Computed values

DFT (r2SCAN) run on Li₂SeO₄·H₂O (#4) finished: shear modulus = 17.8 GPa, modulus of elasticity in tension = 43.5 GPa, ν = 0.23, density = 2.60 g/cc, K = 26.4 GPa, universal anisotropy index (5G_V/GR + KV/KR − 6) = 0.31 [experiment: density 2.565 g/cm³]
r²SCAN+rVV10 run on Eu₂NI (#166) finished: Eu–N nearest-neighbor distance = 2.57 Å, Eu–I nearest-neighbor distance = 3.34 Å